- CaCu2Zn3O6 in P31m: PBEsol density of states within about 0.4 eV of the Fermi level 0.469 states/eV per atom, spin polarisation near the Fermi level -40.44 %, shear modulus (Hill average) 20.78 GPa, Young's modulus (Hill average) 59.18 GPa, elastic constant C11 161.8 GPa, elastic constant C12 112.7 GPa
- TiSnS2Se2 in Cm: r2SCAN+rVV10 density of states within about 0.2 eV of the Fermi level 0.197 states/eV per atom
- NbVF6 in I4/mmm, under biaxial strain of -1% in the (110) plane: PBEsol density of states within about 0.4 eV of the Fermi level 0.501 states/eV per atom, largest spin moment on one atom 2.211 μB, energy relative to the unstrained cell 3.181 meV/atom, mean in-plane stress, positive in tension -2.886 GPa
- Ag3TlZrS4 in P-43m: HSE06 density 4.940 g/cm³, mean distance to the nearest neighbour 2.557 Å, lattice constant a 6.310 Å, mean distance from the Zr site to its 4 nearest neighbours 2.405 Å
- InAl2As3 in Cm, Cm order: SCAN0 calculated band gap 2.8 eV
- α-zinc pyrovanadate: HSE06 calculated band gap 4.3 eV
- NaCl-type mercury(II) oxide, rock-salt (B1) input geometry: PBEsol lattice constant a 4.845 Å, density 12.65 g/cm³, mean distance to the nearest neighbour 2.423 Å, shortest distance from Hg to another atom 2.423 Å [experiment: HgO (Pnma): density 11.14 g/cm³ (293 K, red form)]
- Ba2Zr2N5 in P4/mmm: r²SCAN volume 18 Å³/atom
- Ta3Mo2CN4 in P3m1: PBEsol bulk modulus 363 GPa
- LuTaO4 in I41/a, at 20 GPa: HSE06 calculated smallest direct gap 6.135 eV
- Hf2Si3C5 in I-4m2: MACE-MPA-0 (machine-learned potential) bulk modulus 178 GPa
- La2AgSi in Fm-3m: r²SCAN calculated band gap 0.0 eV